Simulation summary

With r2SCAN-D4//ωB97X-D3(BJ), we obtain for electron-impact dissociative attachment of RhCl(CO)3 gas forming Rh(CO)3 and Cl⁻ (remark: not checked against measurements) a 0 K thermochemical limit for the reaction of 0.07 eV.
With r2SCAN-D4//ωB97X-D3(BJ), we obtain for the gas-phase ion-pair formation e⁻ + BH(OEt) → B(OEt)⁺ + H⁻ + e⁻ (remark: not checked against measurements) a 0 K thermochemical limit for the reaction of 10.40 eV.
With ωB97M-V//ωB97X-D3(BJ), we obtain for the gas-phase dissociative electron attachment e⁻ + SnMeI → SnI + CH3⁻ (remark: not checked against measurements) a 0 K thermochemical limit for the reaction of 2.25 eV.
Calculations on the gas-phase DI process e⁻ + SnCl3(OH) → 2e⁻ + SnCl3⁺ + OH with CCSD(T)//ωB97X-D3(BJ) (remark: not checked against measurements) yield a 0 K thermochemical limit for the reaction of 12.36 eV.
With ωB97M-V//ωB97X-D3(BJ), we obtain for the gas-phase dissociative electron attachment e⁻ + InCl2(OSiH3) → InCl2 + SiH3O⁻ (remark: not checked against measurements) a 0 K thermochemical limit for the reaction of 0.48 eV.
Calculations on the gas-phase dissociative ionization e⁻ + Zr(MeCp)Me → Zr(MeCp) + CH3⁺ + 2 e⁻ with B2GP-PLYP-D3(BJ)//ωB97X-D3(BJ) (remark: not checked against measurements; a ground state's spin is unsure; an electronic state is unsure) yield a 0 K thermochemical limit for the reaction of 13.08 eV.
With r2SCAN-D4//ωB97X-D3(BJ), we obtain for the gas-phase ion-pair formation e⁻ + 4-MeC6H4NH2 → C6H6N⁺ (SMILES Nc1cc[c]cc1) + CH3⁻ + e⁻ (parent molecule: 4-methylaniline) (remark: not checked against measurements) a 0 K thermochemical limit for the reaction of 11.66 eV.
Calculations on the gas-phase dissociative electron attachment e⁻ + TiCp(OMe) → Ti(OMe) + Cp⁻ with r2SCAN-D4//ωB97X-D3(BJ) (remark: not checked against measurements; a ground state's spin is unsure) yield a 0 K thermochemical limit for the reaction of 2.77 eV.